DFT results

According to r2SCAN+rVV10, CoNi₂RhRu (Cm, monoclinic) has a net magnetization of 1.06 μB/atom.
At the vdW-DF3-opt1 level, a 2D sheet of Al₂Te₅ (C2/m, monoclinic) (3 ML) shows an ionisation energy of 4.92 eV.
According to r²SCAN, Ni4Bi2Sb2As3P (P1) has a formation enthalpy of -0.14 eV per atom.
At the DSH level, Cd substituting for Ga in NiGaAlO4 (Imma) (1 in 4) (remark: not the ground state) shows a calculated largest energy gap near the Fermi level of 3.170 eV, a calculated HOMO-LUMO energy gap ΔE_HL of 0.000 eV, a total magnetic moment per cell of 7 μ_B and a max. atomic spin moment m_s of 1.773 μ_B.
According to r²SCAN, chalcopyrite BCuS₂ has a formation enthalpy of -0.46 eV per atom.
According to SOGGA, a (1 0 0)-oriented CoLa₃ surface (Pnma, orthorhombic) (3.5 Å thick layer) has an electron work function of 2.62 eV.
At the r²SCAN level, Ge₂Ru₃V (P4/mmm, tetragonal) shows a mean density of states in a window of roughly ±0.2 eV centred on E_F of 0.350 states/eV per atom, a spin polarisation in the vicinity of the Fermi level of 63.16 % and a max. atomic spin moment m_s of 1.091 μ_B.
According to HSE06, a neutral Cl vacancy defect (2-fold site) in a sheet of AgAuCl₄ (supercell of 36 atoms) (remark: doubtful) has an EA of 5.83 eV.